When the (Y_Al–Be_Al) defect complex in wurtzite aluminum nitride (charge 0, spin 1/2, about C1 symmetry, nucleus: Al with 4 N at 1.84 to 1.94 Å, 1.94 Å from the atom with the most spin) is calculated with DFT-HSE06, the ²⁷Al quadrupolar coupling constant is 7.95 MHz, the electric field gradient asymmetry parameter is 0.89, the Voronoi spin population of the atom is 0.000 electrons, the site-projected net spin of s character (PAW sphere) is -0.002 electrons, the N_p↑ − N_p↓ in the atom's PAW sphere is -0.005 electrons and the d-orbital spin population in the atom's PAW sphere is 0.003 electrons.
We ran DD-PBE0 on HSE06 geometries on F on O's site next to Zn on Al's site in α-Al2O3 (R-3c) (charge +1, spin 1/2, about C1 symmetry, nucleus: Al with 6 O at 1.85 to 1.95 Å, 1.95 Å from the atom with the most spin) and found that its ²⁷Al quadrupolar coupling constant is 5.05 MHz and its Voronoi spin population of the atom is -0.005 electrons.